At the HSE06 level, ZnHf2Zr3Ta2O16 [P1] (temperature: 300) shows a lattice contribution to the thermal conductivity at 300 K, maximum over all directions (Boltzmann transport, HSE06) of 4.39 W m-1 K-1, a directionally averaged lattice thermal conductivity κ_L of the isotopically pure crystal at 300 K from the HSE06 phonon BTE of 3.74 W m-1 K-1, a four-phonon scattering fraction for heat-carrying phonons at 300 K (BTE, HSE06) of 7.9 %, a phonon mean free path at 50% cumulative lattice thermal conductivity at 300 K (BTE, HSE06) of 23.3 nm, a BTE-calculated a-axis lattice thermal conductivity κ_L at T = 300 K at the HSE06 level of 3.14 W m-1 K-1 and a lattice thermal conductivity κ_b at 300 K from HSE06 BTE calculations of 3.74 W m-1 K-1. At the HSE06 level, RaNiO₃ [P6₃/mmc] (temperature: 300) shows a lattice contribution to the thermal conductivity at 300 K, maximum over all directions (Boltzmann transport, HSE06) of 56.39 W m-1 K-1, a directionally averaged lattice thermal conductivity κ_L of the isotopically pure crystal at 300 K from the HSE06 phonon BTE of 21.79 W m-1 K-1, a four-phonon scattering fraction for heat-carrying phonons at 300 K (BTE, HSE06) of 15.7 %, a phonon mean free path at 50% cumulative lattice thermal conductivity at 300 K (BTE, HSE06) of 32.5 nm, a BTE-calculated a-axis lattice thermal conductivity κ_L at T = 300 K at the HSE06 level of 1.78 W m-1 K-1 and a lattice thermal conductivity κ_b at 300 K from HSE06 BTE calculations of 1.78 W m-1 K-1. At the HSE06 level, chalcopyrite BeCN₂ [I4̄2d] (temperature: 300, grain: 20) shows a lattice contribution to the thermal conductivity at 300 K, maximum over all directions (Boltzmann transport, HSE06) of 525.64 W m-1 K-1, a directionally averaged lattice thermal conductivity κ_L of the isotopically pure crystal at 300 K from the HSE06 phonon BTE of 514.23 W m-1 K-1, a four-phonon scattering fraction for heat-carrying phonons at 300 K (BTE, HSE06) of 1.4 %, a phonon mean free path at 50% cumulative lattice thermal conductivity at 300 K (BTE, HSE06) of 260.3 nm, a BTE-calculated a-axis lattice thermal conductivity κ_L at T = 300 K at the HSE06 level of 497.87 W m-1 K-1 and a lattice thermal conductivity κ_b at 300 K from HSE06 BTE calculations of 497.87 W m-1 K-1. At the HSE06 level, RbCuO [I4/mmm] (temperature: 300) shows a lattice contribution to the thermal conductivity at 300 K, maximum over all directions (Boltzmann transport, HSE06) of 1.51 W m-1 K-1, a directionally averaged lattice thermal conductivity κ_L of the isotopically pure crystal at 300 K from the HSE06 phonon BTE of 1.49 W m-1 K-1, a four-phonon scattering fraction for heat-carrying phonons at 300 K (BTE, HSE06) of 11.7 %, a phonon mean free path at 50% cumulative lattice thermal conductivity at 300 K (BTE, HSE06) of 13.6 nm, a BTE-calculated a-axis lattice thermal conductivity κ_L at T = 300 K at the HSE06 level of 1.47 W m-1 K-1 and a lattice thermal conductivity κ_b at 300 K from HSE06 BTE calculations of 1.47 W m-1 K-1. At the HSE06 level, Li₂VO₂F [P3̄m1] (temperature: 300) (remark: without scattering by spins) shows a lattice contribution to the thermal conductivity at 300 K, maximum over all directions (Boltzmann transport, HSE06) of 8.13 W m-1 K-1, a directionally averaged lattice thermal conductivity κ_L of the isotopically pure crystal at 300 K from the HSE06 phonon BTE of 6.34 W m-1 K-1, a BTE-calculated a-axis lattice thermal conductivity κ_L at T = 300 K at the HSE06 level of 7.77 W m-1 K-1, a lattice thermal conductivity κ_b at 300 K from HSE06 BTE calculations of 8.13 W m-1 K-1 and a HSE06 lattice thermal conductivity κ_lat in the c direction at 300 K from the phonon Boltzmann equation of 3.07 W m-1 K-1. According to HSE06, ordered Ga₀.₅Al₀.₅P [P4̄m2] (temperature: 300) has a lattice contribution to the thermal conductivity at 300 K, maximum over all directions (Boltzmann transport, HSE06) of 58.35 W m-1 K-1, a directionally averaged lattice thermal conductivity κ_L of the isotopically pure crystal at 300 K from the HSE06 phonon BTE of 55.44 W m-1 K-1, a four-phonon scattering fraction for heat-carrying phonons at 300 K (BTE, HSE06) of 6.0 %, a phonon mean free path at 50% cumulative lattice thermal conductivity at 300 K (BTE, HSE06) of 431.8 nm, a BTE-calculated a-axis lattice thermal conductivity κ_L at T = 300 K at the HSE06 level of 58.35 W m-1 K-1 and a lattice thermal conductivity κ_b at 300 K from HSE06 BTE calculations of 58.35 W m-1 K-1. According to HSE06, AlSiCN [P3m1] (temperature: 300) has a lattice contribution to the thermal conductivity at 300 K, maximum over all directions (Boltzmann transport, HSE06) of 349.99 W m-1 K-1, a directionally averaged lattice thermal conductivity κ_L of the isotopically pure crystal at 300 K from the HSE06 phonon BTE of 321.70 W m-1 K-1, a four-phonon scattering fraction for heat-carrying phonons at 300 K (BTE, HSE06) of 1.6 %, a phonon mean free path at 50% cumulative lattice thermal conductivity at 300 K (BTE, HSE06) of 494.8 nm, a BTE-calculated a-axis lattice thermal conductivity κ_L at T = 300 K at the HSE06 level of 349.99 W m-1 K-1 and a lattice thermal conductivity κ_b at 300 K from HSE06 BTE calculations of 349.99 W m-1 K-1. At the HSE06 level, NiO(OH) [Pnma] (temperature: 300) (remark: without scattering by spins; metallic, and in good metals electrons carry most of the heat; the lattice part leaves out scattering by electrons, so may be too high) shows a lattice contribution to the thermal conductivity at 300 K, maximum over all directions (Boltzmann transport, HSE06) of 76.61 W m-1 K-1, a directionally averaged lattice thermal conductivity κ_L of the isotopically pure crystal at 300 K from the HSE06 phonon BTE of 36.34 W m-1 K-1, a BTE-calculated a-axis lattice thermal conductivity κ_L at T = 300 K at the HSE06 level of 10.38 W m-1 K-1, a lattice thermal conductivity κ_b at 300 K from HSE06 BTE calculations of 76.61 W m-1 K-1 and a HSE06 lattice thermal conductivity κ_lat in the c direction at 300 K from the phonon Boltzmann equation of 17.51 W m-1 K-1. According to HSE06, NdLuSc₂O₆ [Pmn2₁] has a lattice contribution to the thermal conductivity at 300 K, maximum over all directions (Boltzmann transport, HSE06) of 3.92 W m-1 K-1. According to HSE06, BeB₂ON₂ [Cmc2₁] (temperature: 300, grain: 20) has a lattice contribution to the thermal conductivity at 300 K, maximum over all directions (Boltzmann transport, HSE06) of 206.76 W m-1 K-1, a directionally averaged lattice thermal conductivity κ_L of the isotopically pure crystal at 300 K from the HSE06 phonon BTE of 198.97 W m-1 K-1, a four-phonon scattering fraction for heat-carrying phonons at 300 K (BTE, HSE06) of 3.4 %, a phonon mean free path at 50% cumulative lattice thermal conductivity at 300 K (BTE, HSE06) of 137.6 nm, a BTE-calculated a-axis lattice thermal conductivity κ_L at T = 300 K at the HSE06 level of 138.10 W m-1 K-1 and a lattice thermal conductivity κ_b at 300 K from HSE06 BTE calculations of 206.76 W m-1 K-1. According to HSE06+D3, SnF4 [I4/mmm] (temperature: 300) has a lattice contribution to the thermal conductivity at 300 K, maximum over all directions (Boltzmann transport, HSE06) of 9.00 W m-1 K-1, a directionally averaged lattice thermal conductivity κ_L of the isotopically pure crystal at 300 K from the HSE06 phonon BTE of 6.61 W m-1 K-1, a four-phonon scattering fraction for heat-carrying phonons at 300 K (BTE, HSE06) of 16.6 %, a phonon mean free path at 50% cumulative lattice thermal conductivity at 300 K (BTE, HSE06) of 16.5 nm, a BTE-calculated a-axis lattice thermal conductivity κ_L at T = 300 K at the HSE06 level of 9.00 W m-1 K-1 and a lattice thermal conductivity κ_b at 300 K from HSE06 BTE calculations of 9.00 W m-1 K-1. According to HSE06, ordered Cd₀.₅Zn₀.₅Se [I4̄2d] (temperature: 300) has a lattice contribution to the thermal conductivity at 300 K, maximum over all directions (Boltzmann transport, HSE06) of 6.77 W m-1 K-1, a directionally averaged lattice thermal conductivity κ_L of the isotopically pure crystal at 300 K from the HSE06 phonon BTE of 6.77 W m-1 K-1, a four-phonon scattering fraction for heat-carrying phonons at 300 K (BTE, HSE06) of 14.6 %, a phonon mean free path at 50% cumulative lattice thermal conductivity at 300 K (BTE, HSE06) of 159.6 nm, a BTE-calculated a-axis lattice thermal conductivity κ_L at T = 300 K at the HSE06 level of 6.77 W m-1 K-1 and a lattice thermal conductivity κ_b at 300 K from HSE06 BTE calculations of 6.77 W m-1 K-1. According to HSE06, GeSi₈C₉ [I4̄m2] (temperature: 300) has a lattice contribution to the thermal conductivity at 300 K, maximum over all directions (Boltzmann transport, HSE06) of 236.21 W m-1 K-1, a directionally averaged lattice thermal conductivity κ_L of the isotopically pure crystal at 300 K from the HSE06 phonon BTE of 254.68 W m-1 K-1, a four-phonon scattering fraction for heat-carrying phonons at 300 K (BTE, HSE06) of 1.1 %, a phonon mean free path at 50% cumulative lattice thermal conductivity at 300 K (BTE, HSE06) of 754.4 nm, a BTE-calculated a-axis lattice thermal conductivity κ_L at T = 300 K at the HSE06 level of 198.20 W m-1 K-1 and a lattice thermal conductivity κ_b at 300 K from HSE06 BTE calculations of 198.20 W m-1 K-1. At the HSE06 level, CuBe₄CoO₆ [P3̄m1] (temperature: 300) shows a lattice contribution to the thermal conductivity at 300 K, maximum over all directions (Boltzmann transport, HSE06) of 169.67 W m-1 K-1, a directionally averaged lattice thermal conductivity κ_L of the isotopically pure crystal at 300 K from the HSE06 phonon BTE of 132.92 W m-1 K-1, a four-phonon scattering fraction for heat-carrying phonons at 300 K (BTE, HSE06) of 4.0 %, a phonon mean free path at 50% cumulative lattice thermal conductivity at 300 K (BTE, HSE06) of 75.5 nm, a BTE-calculated a-axis lattice thermal conductivity κ_L at T = 300 K at the HSE06 level of 169.67 W m-1 K-1 and a lattice thermal conductivity κ_b at 300 K from HSE06 BTE calculations of 169.67 W m-1 K-1. At the HSE06 level, HfSnO₄ [Cmmm] (temperature: 300, grain: 20) shows a lattice contribution to the thermal conductivity at 300 K, maximum over all directions (Boltzmann transport, HSE06) of 48.32 W m-1 K-1, a directionally averaged lattice thermal conductivity κ_L of the isotopically pure crystal at 300 K from the HSE06 phonon BTE of 34.39 W m-1 K-1, a four-phonon scattering fraction for heat-carrying phonons at 300 K (BTE, HSE06) of 3.4 %, a phonon mean free path at 50% cumulative lattice thermal conductivity at 300 K (BTE, HSE06) of 79.2 nm, a BTE-calculated a-axis lattice thermal conductivity κ_L at T = 300 K at the HSE06 level of 27.95 W m-1 K-1 and a lattice thermal conductivity κ_b at 300 K from HSE06 BTE calculations of 25.05 W m-1 K-1. According to HSE06, ZnGa₂ON₂ [P3m1] (temperature: 300, grain: 20) has a lattice contribution to the thermal conductivity at 300 K, maximum over all directions (Boltzmann transport, HSE06) of 63.63 W m-1 K-1, a directionally averaged lattice thermal conductivity κ_L of the isotopically pure crystal at 300 K from the HSE06 phonon BTE of 63.72 W m-1 K-1, a four-phonon scattering fraction for heat-carrying phonons at 300 K (BTE, HSE06) of 4.8 %, a phonon mean free path at 50% cumulative lattice thermal conductivity at 300 K (BTE, HSE06) of 202.3 nm, a BTE-calculated a-axis lattice thermal conductivity κ_L at T = 300 K at the HSE06 level of 63.63 W m-1 K-1 and a lattice thermal conductivity κ_b at 300 K from HSE06 BTE calculations of 63.63 W m-1 K-1. At the HSE06 level, Cu₃GeTa₃O₁₁ [R3̄c] (temperature: 300) shows a lattice contribution to the thermal conductivity at 300 K, maximum over all directions (Boltzmann transport, HSE06) of 2.85 W m-1 K-1, a directionally averaged lattice thermal conductivity κ_L of the isotopically pure crystal at 300 K from the HSE06 phonon BTE of 2.49 W m-1 K-1, a four-phonon scattering fraction for heat-carrying phonons at 300 K (BTE, HSE06) of 22.0 %, a phonon mean free path at 50% cumulative lattice thermal conductivity at 300 K (BTE, HSE06) of 10.2 nm, a BTE-calculated a-axis lattice thermal conductivity κ_L at T = 300 K at the HSE06 level of 2.28 W m-1 K-1 and a lattice thermal conductivity κ_b at 300 K from HSE06 BTE calculations of 2.28 W m-1 K-1. According to HSE06, ZnAlON [R3m] (temperature: 300, grain: 20) has a lattice contribution to the thermal conductivity at 300 K, maximum over all directions (Boltzmann transport, HSE06) of 55.80 W m-1 K-1, a directionally averaged lattice thermal conductivity κ_L of the isotopically pure crystal at 300 K from the HSE06 phonon BTE of 56.56 W m-1 K-1, a four-phonon scattering fraction for heat-carrying phonons at 300 K (BTE, HSE06) of 4.8 %, a phonon mean free path at 50% cumulative lattice thermal conductivity at 300 K (BTE, HSE06) of 95.4 nm, a BTE-calculated a-axis lattice thermal conductivity κ_L at T = 300 K at the HSE06 level of 55.80 W m-1 K-1 and a lattice thermal conductivity κ_b at 300 K from HSE06 BTE calculations of 55.80 W m-1 K-1. According to HSE06, Ga3AlN4 [I-42m] has a lattice contribution to the thermal conductivity at 300 K, maximum over all directions (Boltzmann transport, HSE06) of 123.08 W m-1 K-1. According to HSE06, Tl₂LuSc₅Te₁₀ [Pm] (temperature: 300) has a lattice contribution to the thermal conductivity at 300 K, maximum over all directions (Boltzmann transport, HSE06) of 0.63 W m-1 K-1, a directionally averaged lattice thermal conductivity κ_L of the isotopically pure crystal at 300 K from the HSE06 phonon BTE of 0.38 W m-1 K-1, a four-phonon scattering fraction for heat-carrying phonons at 300 K (BTE, HSE06) of 22.0 %, a phonon mean free path at 50% cumulative lattice thermal conductivity at 300 K (BTE, HSE06) of 1.8 nm, a BTE-calculated a-axis lattice thermal conductivity κ_L at T = 300 K at the HSE06 level of 0.29 W m-1 K-1 and a lattice thermal conductivity κ_b at 300 K from HSE06 BTE calculations of 0.63 W m-1 K-1. At the HSE06 level, CuMgPt₂O₆ [Cmmm] (temperature: 300) (remark: without scattering by spins) shows a lattice contribution to the thermal conductivity at 300 K, maximum over all directions (Boltzmann transport, HSE06) of 43.73 W m-1 K-1, a directionally averaged lattice thermal conductivity κ_L of the isotopically pure crystal at 300 K from the HSE06 phonon BTE of 28.15 W m-1 K-1, a BTE-calculated a-axis lattice thermal conductivity κ_L at T = 300 K at the HSE06 level of 23.93 W m-1 K-1, a lattice thermal conductivity κ_b at 300 K from HSE06 BTE calculations of 15.51 W m-1 K-1 and a HSE06 lattice thermal conductivity κ_lat in the c direction at 300 K from the phonon Boltzmann equation of 43.73 W m-1 K-1. According to HSE06, Mg₃BeS₄ [I4̄2m] (temperature: 300) has a lattice contribution to the thermal conductivity at 300 K, maximum over all directions (Boltzmann transport, HSE06) of 24.39 W m-1 K-1, a directionally averaged lattice thermal conductivity κ_L of the isotopically pure crystal at 300 K from the HSE06 phonon BTE of 24.50 W m-1 K-1, a four-phonon scattering fraction for heat-carrying phonons at 300 K (BTE, HSE06) of 7.6 %, a phonon mean free path at 50% cumulative lattice thermal conductivity at 300 K (BTE, HSE06) of 87.5 nm, a BTE-calculated a-axis lattice thermal conductivity κ_L at T = 300 K at the HSE06 level of 24.39 W m-1 K-1 and a lattice thermal conductivity κ_b at 300 K from HSE06 BTE calculations of 24.39 W m-1 K-1. According to HSE06, Sm4Ti3O12 [R-3] (temperature: 300) has a lattice contribution to the thermal conductivity at 300 K, maximum over all directions (Boltzmann transport, HSE06) of 1.74 W m-1 K-1, a directionally averaged lattice thermal conductivity κ_L of the isotopically pure crystal at 300 K from the HSE06 phonon BTE of 1.66 W m-1 K-1, a four-phonon scattering fraction for heat-carrying phonons at 300 K (BTE, HSE06) of 26.2 %, a phonon mean free path at 50% cumulative lattice thermal conductivity at 300 K (BTE, HSE06) of 1.0 nm, a BTE-calculated a-axis lattice thermal conductivity κ_L at T = 300 K at the HSE06 level of 1.74 W m-1 K-1 and a lattice thermal conductivity κ_b at 300 K from HSE06 BTE calculations of 1.74 W m-1 K-1. According to HSE06, osarsite (OsAsS) [P2₁/c] (temperature: 300) has a lattice contribution to the thermal conductivity at 300 K, maximum over all directions (Boltzmann transport, HSE06) of 54.23 W m-1 K-1, a directionally averaged lattice thermal conductivity κ_L of the isotopically pure crystal at 300 K from the HSE06 phonon BTE of 48.27 W m-1 K-1, a four-phonon scattering fraction for heat-carrying phonons at 300 K (BTE, HSE06) of 1.4 %, a phonon mean free path at 50% cumulative lattice thermal conductivity at 300 K (BTE, HSE06) of 172.0 nm, a BTE-calculated a-axis lattice thermal conductivity κ_L at T = 300 K at the HSE06 level of 46.86 W m-1 K-1 and a lattice thermal conductivity κ_b at 300 K from HSE06 BTE calculations of 41.78 W m-1 K-1.